First-principles data

Ge1 Pb1 in F4̄3m, on the lattice of SnGe / LDA / density of states within about 0.2 eV of the Fermi level 0.085 states/eV per atom